First-principles data

PBEsol on HSE06 geometries predicts that a vacancy of Sn in rutile SnO2 (space group P42/mnm) (charge -2, spin 1, about Ci symmetry, nucleus: Sn with 6 O at 2.06 to 2.08 Å, 3.57 Å from the atom with the most spin, mean of 2 alike) (remark: this charge is never the stable one; the isotropic part lacks core polarization) has an isotropic ¹¹⁹Sn hyperfine coupling constant A_iso of 19.5 MHz and an anisotropic ¹¹⁹Sn hyperfine coupling constant b (A∥ = a + 2b) of -0.42 MHz.